Crystal & Symmetry & Theory & Result \\
\hline
Ag$_{2}$CdSnSeS$_{3}$ & Cm, no. 8 & GW (G0W0 from r2SCAN) & QP weight at the VBM 0.74; quasiparticle renormalization factor Z at the CBM 0.78 \\
Tl2AgBiBr6 & P21/c & r2SCAN+rVV10 & minimum silver–bromine bond distance d$_{min}$ 2.81 Å; minimum bismuth–bromine bond distance d$_{min}$ 2.86 Å; minimum thallium–bromine bond distance d$_{min}$ 3.29 Å \\
Ag2CuMgCl6 & P1 & r²SCAN & net magnetic moment μ 0.00 μB/atom \\
Pd4Au2Zn3 & C2/m & r²SCAN & ΔE$_{f}$ -0.39 eV per atom \\
TaV4B6 & Cmmm & r²SCAN & real permittivity ε′ at 633 nm 0.84; ε$_{2}$ at 633 nm 20 \\
La3AgAu2 & P4/mmm & r²SCAN & n(Au 5d) per atom summed over filled states 9.5; occupied Au 5d band center relative to the Fermi level -4.87 eV \\
Y$_{3}$Au$_{4}$Ga$_{4}$ & Immm, no. 71 & r²SCAN & L* value 76; CIE a* 3; b* (CIELAB color) 5; chroma in the CIE L*a*b* colour space 6 \\
Ba$_{2}$Cu$_{3}$F$_{12}$ & P$\bar{1}$, no. 2 & r²SCAN & largest spin magnetic moment in an atom-centered sphere 1.08 μ_B \\
CsSrNbS4 & P21/m & r2SCAN+rVV10 & linear pressure coefficient of E$_{g}$ -57.4 meV/GPa; calculated dE_g/d ln V 1.08 eV; calculated direct-gap volume deformation potential a$_{V}$ 0.47 eV; bulk modulus B 18.8 GPa \\
Mg$_{2}$FeO$_{3}$ & P$\bar{1}$, no. 2 & r2SCAN+U & CBM effective mass 1.80 m_0 \\
Ti$_{4}$Co$_{5}$Al & P4/mmm, no. 123 & r²SCAN & ε$_{2}$ at 0.5 eV excluding the intraband (Drude) term 47; ε$_{2}$ at 0.75 eV excluding the intraband (Drude) term 20; ε$_{2}$ at 1 eV excluding the intraband (Drude) term 10; ε$_{2}$ at 1.25 eV excluding the intraband (Drude) term 12; ε$_{2}$ at 1.5 eV excluding the intraband (Drude) term 14; ε$_{2}$ at 2 eV excluding the intraband (Drude) term 20 \\
TiP-type HfAs & - & r²SCAN & n(Hf 5d) per atom summed over filled states 3.1; n(As 4s) per atom summed over filled states 1.5; occupied As 4s band center relative to the Fermi level -12.20 eV; n(As 4p) per atom summed over filled states 3.8; occupied As 4p band center relative to the Fermi level -4.26 eV \\
NaPb$_{2}$GaBr$_{6}$ & R3, no. 146 & r2SCAN+rVV10 & minimum sodium–bromine bond distance d$_{min}$ 2.91 Å; minimum lead–bromine bond distance d$_{min}$ 3.00 Å; minimum gallium–bromine bond distance d$_{min}$ 3.03 Å \\
ZrPd$_{6}$In$_{5}$ & Immm, no. 71 & r²SCAN & ε$_{2}$ at 0.5 eV excluding the intraband (Drude) term 95; ε$_{2}$ at 0.75 eV excluding the intraband (Drude) term 61; ε$_{2}$ at 1 eV excluding the intraband (Drude) term 43; ε$_{2}$ at 1.25 eV excluding the intraband (Drude) term 33; ε$_{2}$ at 1.5 eV excluding the intraband (Drude) term 24; ε$_{2}$ at 2 eV excluding the intraband (Drude) term 16 \\
C$_{15}$H$_{19}$ClN$_{2}$Pd & P$\bar{1}$, no. 2 & r2SCAN+rVV10 & minimum nitrogen–hydrogen bond distance d$_{min}$ 1.02 Å; minimum hydrogen–carbon bond distance d$_{min}$ 1.08 Å; minimum nitrogen–carbon bond distance d$_{min}$ 1.34 Å; shortest C–C bond length 1.38 Å; minimum palladium–carbon bond distance d$_{min}$ 2.01 Å; minimum palladium–chlorine bond distance d$_{min}$ 2.33 Å \\
Sc$_{6}$Ir$_{5}$Cu & Immm, no. 71 & r²SCAN & real permittivity ε′ at 633 nm -7.0; ε$_{2}$ at 633 nm 12 \\